Computed values

With r²SCAN+U+rVV10, we obtain for Mg3NiO4 [#221] a G of 131 GPa and a modulus of elasticity in tension of 316 GPa.
With a learned potential, on a structure that the potential relaxed and DFT didn't, we obtain for RuAl6Ge2 [P-62m] a mean atomic volume of the structure optimised with a machine-learned potential and not with DFT of 16.38 Å3/atom, a formation energy from a machine-learning potential on its own relaxed structure without DFT relaxation of -0.205 eV atom⁻¹ and an energy relative to competing phases from a machine-learning potential, on a geometry optimized with the potential but not with DFT of 57 meV/atom.